Q: What does r2SCAN+rVV10 give for a hafnium substitutional on nickel in dinickel orthosilicate (Fd-3m) (substituted fraction x = 1/8) (remark: doubtful: it includes the strain energy of another functional's geometry)?
A: The ΔE<sub>sub</sub> is -2.59 eV.

Q: What does PET-OMat-S (machine-learned potential) give for an iron substitutional on platinum in SnPt<sub>2</sub>Y<sub>2</sub> (P4/mbm) (substituted fraction x = 1/12)?
A: The ΔE<sub>sub</sub> is 2.71 eV.

Task: estimate the HSE06 result for Ag substituting for Si in HfGe2SiO8 (Pm) (1 in 4).
Answer: ΔE<sub>sub</sub> 10.10 eV

Q: What does r2SCAN+SOC give for a phosphorus substitutional on selenium (site 3 of 7) in Zn<sub>8</sub>SSe<sub>7</sub> (P3m1) (substituted fraction x = 1/21) (remark: doubtful: it includes the strain energy of another functional's geometry)?
A: The ΔE<sub>sub</sub> is 2.04 eV.

Task: estimate the MACE-MPA-0+D3(BJ) (machine-learned potential) result for a chlorine substitutional on oxygen (site 2 of 3) in InKGe<sub>2</sub>O<sub>6</sub> (C2/c) (substituted fraction x = 1/24).
Answer: ΔE<sub>sub</sub> 1.97 eV

Q: What does PET-OMat-S (machine-learned potential) give for Sb substituting for Bi (site 2 of 2) in Ba8Bi5Te (I-4) (1 in 10)?
A: The ΔE<sub>sub</sub> is -0.30 eV.

Q: What does HSE06 give for a platinum substitutional on iron (next to 8 Fe) in AlFe<sub>5</sub> (C2/m) (substituted fraction x = 1/20) (remark: doubtful: it includes the strain energy of another functional's geometry)?
A: The ΔE<sub>sub</sub> is -1.11 eV.

Q: What does PBEsol give for a palladium substitutional on silver in AgAu<sub>5</sub> (Cmmm) (substituted fraction x = 1/6)?
A: The ΔE<sub>sub</sub> is -0.15 eV.

Task: estimate the r2SCAN+rVV10 result for a silver substitutional on gold in SnAuScS<sub>2</sub>Se (Cmcm) (substituted fraction x = 1/6).
Answer: ΔE<sub>sub</sub> -0.07 eV

Q: What does BEEF-vdW give for a lithium substitutional on copper (14-fold site) in In<sub>2</sub>Cu<sub>17</sub> (R-3m) (substituted fraction x = 1/34) (remark: doubtful: it includes the strain energy of another functional's geometry)?
A: The ΔE<sub>sub</sub> is -0.59 eV.

Q: What does SCAN+rVV10 give for a calcium substitutional on magnesium in dimagnesium tricarbide (C2/m) (substituted fraction x = 1/24) (remark: doubtful: it includes the strain energy of another functional's geometry)?
A: The ΔE<sub>sub</sub> is -0.59 eV.

Q: What does SevenNet-0 (machine-learned potential) give for P substituting for O (site 1 of 2) in Na5PuO6 (C2/m) (1 in 18)?
A: The ΔE<sub>sub</sub> is 5.94 eV.

Q: What does optPBE-vdW give for a bismuth substitutional on arsenic in Ga<sub>3</sub>CuAs<sub>2</sub>Te<sub>2</sub> (P-4m2) (substituted fraction x = 1/8)?
A: The ΔE<sub>sub</sub> is 0.89 eV.

Q: What does optB86b-vdW give for an indium substitutional on nickel in B2 nickel monoaluminide (substituted fraction x = 1/16) (remark: doubtful: it includes the strain energy of another functional's geometry)?
A: The ΔE<sub>sub</sub> is 3.08 eV.

Q: What does r2SCAN give for a silicon substitutional on aluminum in AlGaInSb<sub>3</sub> (Amm2) (substituted fraction x = 1/4)?
A: The ΔE<sub>sub</sub> is 0.81 eV.

Task: estimate the PBEsol result for a germanium substitutional on gallium (next to 1 As and 3 Sb) in Ga<sub>2</sub>In<sub>5</sub>As<sub>3</sub>Sb<sub>4</sub> (Cm) (substituted fraction x = 1/6) (remark: doubtful).
Answer: ΔE<sub>sub</sub> 0.75 eV

Task: estimate the PBEsol result for Ag substituting for Rh in Rh6B2Sn3Bi2 (P-62m) (1 in 12).
Answer: ΔE<sub>sub</sub> 1.66 eV

Task: estimate the PBEsol result for a phosphorus substitutional on selenium (next to 3 Pb and 3 Sn) in SnPb<sub>2</sub>S<sub>2</sub>Se (P1) (substituted fraction x = 1/6).
Answer: ΔE<sub>sub</sub> 1.21 eV

Q: What does r2SCAN give for a platinum substitutional on gold (11-fold site) in Ag<sub>7</sub>Au<sub>4</sub> (P-6m2) (substituted fraction x = 1/16)?
A: The ΔE<sub>sub</sub> is 0.06 eV.

Task: estimate the PBEsol result for Sn substituting for Ga (site 2 of 2) in Sc5Ga3N8 (P2/m) (1 in 6).
Answer: ΔE<sub>sub</sub> 1.32 eV

Task: estimate the r2SCAN result for Y substituting for Sr in Sr2TiAlO6 (Fm-3m) (1 in 8).
Answer: ΔE<sub>sub</sub> -3.11 eV

Q: What does N12 give for a germanium substitutional on aluminum (site 2 of 2) in Al<sub>3</sub>InSc<sub>2</sub>N<sub>6</sub> (P-3m1) (substituted fraction x = 1/12)?
A: The ΔE<sub>sub</sub> is 3.27 eV.

Task: estimate the PBEsol result for an iron substitutional on germanium (4-fold site) in trigermanium tetranitride (I4<sub>1</sub>/amd) (substituted fraction x = 1/12).
Answer: ΔE<sub>sub</sub> 2.19 eV

Task: estimate the PBEsol result for an iridium substitutional on manganese in L21 Co<sub>2</sub>MnSi (substituted fraction x = 1/8).
Answer: ΔE<sub>sub</sub> 1.73 eV